Simulation summary

| Compound | System | Method | Remark | Shift in the O K-edge absorption threshold with respect to the same atom without the defect [eV] | Shift in the center of gravity of the O K-edge absorption relative to the same atom without the defect [eV] |
|---|---|---|---|---|---|
| amorphous InGaZnO₄ | O atom (neighbours Ga at 1.95 Å (which has 5 O), Zn at 2.06 Å (4 O), In at 2.12 Å (5 O), In at 2.29 Å (5 O); 1.58 Å from the defect) at an O vacancy (charge +2; the missing O was bonded to 1 In, 1 Ga and 2 Zn; nearest metals Ga at 2.0 Å, Zn at 2.1 Å, Zn at 2.2 Å, In at 2.4 Å and Ga at 3.5 Å) | LAK with a full core hole on r²SCAN geometries | such values missed their lab check; a learned potential made the glass | 0.66 | 0.24 |